First-principles data

DFT (r2SCAN) gives Nb3Mo3Ge2 (space group R32, No. 155) a V/N of 15.9 A^3/atom.
Meep, on r2SCAN+rVV10 gives LaTl2Bi2 (space group Cmcm, No. 63) an extinction ratio of the wire grid at 248 nm of 22.1 dB and a wire-grid polarizer transmittance at 248 nm of 49 %.
r2SCAN+D4 predicts that Bi2O2BrCl (space group P4mm) has an enthalpy of formation of -1.38 eV atom⁻¹.
r2SCAN+U gives Mg3FeO4 (space group C2/m, No. 12) a theoretical direct band gap of 2.48 eV.
r2SCAN+rVV10 gives Lu4S3 (space group R-3m, No. 166) a V/N of 21.0 A^3/atom.
DFT (r2SCAN) gives NiV11O18 (space group P1) a ⟨ε2^inter⟩ (λ = 800–2500 nm) of 13.4, a spectrally averaged (700–1350 nm) volume-normalised absorption of a small nanosphere in water of 15.5 μm² per μm³ and a spectrally averaged (400–700 nm) volume-normalised absorption of a small nanosphere in water of 10.2 μm² per μm³.
hybrid DFT (HSE06) gives In4AsP3 (space group Amm2, No. 38) a theoretical direct band gap of 1.04 eV.
strained cells' stresses (r2SCAN) predicts that CdZn3S4 (space group Pmn21, No. 31) (temperature: 600, bands: hse06, carriers: holes, doping: 19) has a longitudinal modulus M passed to AMSET of 112 GPa.
DFT (r2SCAN) gives Sr2La2MgSn3O12 (space group P1, No. 1) a V/N of 13.2 A^3/atom.
DFT (r2SCAN) gives GaHf3N2 (space group P63/mmc) a V/N of 14.1 A^3/atom.
Boltzmann equation in the hybrid HSE06, with W's mass set to 96 predicts that double perovskite barium manganese tungstate (temperature: 300, mass of: W, mass: 96.0) (remark: without scattering by spins) has an orientationally averaged κph at T = 300 K from the BTE with HSE06 force constants and an artificial mass for one element of 3.54 W/m-K, a phonon thermal conductivity κph in the best heat-conducting direction at 300 K from HSE06 Boltzmann transport, with the mass of one atomic species altered of 3.54 W/m-K, a smallest principal value of the HSE06 BTE lattice thermal conductivity tensor at 300 K with the mass of one element artificially altered of 3.54 W/m-K, a HSE06 BTE anisotropy factor of κ_lat (max/min over directions) at T = 300 K with the mass of one atomic species changed of 1.00, a directionally averaged lattice thermal conductivity of the isotopically pure crystal at 300 K from the Boltzmann transport equation using HSE06, with an altered atomic mass for one element of 3.55 W/m-K and an a-axis lattice thermal conductivity at 300 K (BTE, HSE06, atomic mass of one element modified) of 3.54 W/m-K.
DFT (r2SCAN) predicts that a (110)-oriented LaPd3Se4 surface (space group Pm-3n, No. 223) has a γ_surf of 0.68 J m⁻².
DD-r2SCANH with spin-orbit coupling gives CaLaGa3OS6 (space group P21, No. 4) a theoretical VBM–CBM gap of 4.41 eV.
Boltzmann equation in the hybrid HSE06 predicts that pyrochlore lutetium stannate (temperature: 300) has an average κL at 300 K (HSE06, BTE) of 2.34 W/m-K, a lowest directional lattice thermal conductivity at 300 K from the Boltzmann transport equation with HSE06 of 2.34 W/m-K, a lattice thermal conductivity anisotropy ratio κ_max/κ_min at 300 K (BTE, HSE06) of 1.00, a phonon ⟨Γ/ω⟩ at 300 K (HSE06, BTE) of 5.74 % and an off-diagonal fraction κOD/κL at 300 K from phonon Boltzmann transport at the HSE06 level of 25.75 %.
phonons alone in r2SCAN, at 300 K gives Sc6Ni2Al (space group Immm, No. 71) an electron MFP at 300 K from r²SCAN of 1.9 nm.
G0W0@r2SCAN gives LiNbO3-type zinc metastannate (space group R3c, No. 161) a theoretical Eg,dir − Eg (G0W0, no excitonic effects) of 0.00 eV.
DFT (r2SCAN) gives CaNi4O6 (space group Cmcm, No. 63) a V/N of 9.7 A^3/atom.
DFT (r2SCAN) predicts that Ca4GdSe5 (space group I4/m, No. 87) has an incompressibility of 57 GPa.
strained cells' levels (r2SCAN, without spin-orbit coupling) gives ZrSnO3 (space group R3m) (temperature: 900, bands: hse06, carriers: holes, doping: 19) a hole deformation potential of 0.8 eV.
r2SCANh gives BaSnGe3O9 (space group P-6c2) an enthalpy of formation of -2.10 eV atom⁻¹.
DFT (r2SCAN) gives Sc3Cu2Ga (space group P-3m1, No. 164) a shear modulus μ of 42 GPa and an elastic modulus (E) of 110 GPa.
r2SCAN+rVV10 predicts that CsAgGeF6 (space group P312, No. 149) has an enthalpy of formation of -2.53 eV atom⁻¹.
the bands' velocities (r2SCAN, with PBEsol's spin-orbit correction) gives Y6Mg5Sn (space group Cmmm, No. 65) an unscreened plasma frequency (r2SCAN, spin-orbit corrected where applicable) of 2.70 eV.
DFT (r2SCAN) gives Cd2ZnS3 (space group Imm2, No. 44) a max. k_t² of 1.0 %, a piezoelectric charge coefficient d33 along the direction of its maximum of 4.8 pC/N, a largest e33 over all crystal orientations of 0.30 C m⁻², a max. clamped-film piezoelectric constant e31,f of 0.30 C m⁻², a maximum longitudinal piezoelectric voltage coefficient of 57.9 mV m/N and a highest thin-film figure of merit for energy harvesting (e31,f²/ε) of 1.1 GPa.